Calculated properties

1. Mg4Y2C3Se (#194): r²SCAN cell volume per atom 16.1 Å³/atom
2. BeTe (#136): r²SCAN+rVV10 cell volume per atom 23.5 Å³/atom